Computed values

r²SCAN predicts that triclinic TiSn₄O₁₀ (P1̄) has a strongest infrared line wavenumber of 406 cm^-1, an integrated IR intensity (strongest peak) of 4694 km/mol, a total IR intensity of 15484 km/mol and an ωLO,max of 770 cm^-1.
r²SCAN gives monoclinic Na₃Ga(HPO₄)(PO₄)(OH) (C2/m) a strongest infrared line wavenumber of 2950 cm^-1, an integrated IR intensity (strongest peak) of 3469 km/mol, a total IR intensity of 11848 km/mol and an ωLO,max of 3761 cm^-1.
r2SCAN+U and HSE06 predicts that cubic Y₃Fe₂Ga₃O₁₂ (Ia3̄d) has a strongest infrared line wavenumber of 319 cm^-1, an integrated IR intensity (strongest peak) of 4590 km/mol, a total IR intensity of 15608 km/mol and an ωLO,max of 715 cm^-1.
r2SCAN+rVV10 and HSE06 predicts that orthorhombic Mg₃MnSe₄ (Pmn2₁) has a strongest infrared line wavenumber of 268 cm^-1, an integrated IR intensity (strongest peak) of 556 km/mol, a total IR intensity of 2065 km/mol and an ωLO,max of 337 cm^-1.
r²SCAN predicts that NbN (I41md) has a strongest infrared line wavenumber of 514 cm^-1, an integrated IR intensity (strongest peak) of 553 km/mol, a total IR intensity of 998 km/mol and an ωLO,max of 564 cm^-1.
r2SCAN and HSE06 predicts that IrP2O7 (P-1) has a strongest infrared line wavenumber of 983 cm^-1, an integrated IR intensity (strongest peak) of 2271 km/mol, a total IR intensity of 11732 km/mol and an ωLO,max of 1233 cm^-1.
r2SCAN and HSE06 gives monoclinic NaNd₂RuO₆ (P2₁/c) a strongest infrared line wavenumber of 399 cm^-1, an integrated IR intensity (strongest peak) of 1345 km/mol, a total IR intensity of 9247 km/mol and an ωLO,max of 694 cm^-1.
r2SCAN+rVV10 and r2SCAN predicts that cubic In₃AlSb₄ (P4̄3m) has a strongest infrared line wavenumber of 176 cm^-1, an integrated IR intensity (strongest peak) of 601 km/mol, a total IR intensity of 1187 km/mol and an ωLO,max of 300 cm^-1.
r2SCAN+rVV10 and r2SCAN predicts that orthorhombic Rb₂Ga₂P₂S₉ (Pmn2₁) has a strongest infrared line wavenumber of 548 cm^-1, an integrated IR intensity (strongest peak) of 615 km/mol, a total IR intensity of 3223 km/mol and an ωLO,max of 659 cm^-1.
r2SCAN+U and HSE06 predicts that NaFe(SO4)2 (C2/m) has a strongest infrared line wavenumber of 994 cm^-1, an integrated IR intensity (strongest peak) of 3025 km/mol, a total IR intensity of 9948 km/mol and an ωLO,max of 1313 cm^-1.
r2SCAN+rVV10 and r2SCAN gives monoclinic bismuth disulfide (P2₁) a strongest infrared line wavenumber of 81 cm^-1, an integrated IR intensity (strongest peak) of 763 km/mol, a total IR intensity of 1793 km/mol and an ωLO,max of 488 cm^-1.
r2SCAN+rVV10 and r2SCAN predicts that orthorhombic SrCa₂Se₃ (Immm) has a strongest infrared line wavenumber of 176 cm^-1, an integrated IR intensity (strongest peak) of 509 km/mol, a total IR intensity of 1588 km/mol and an ωLO,max of 254 cm^-1.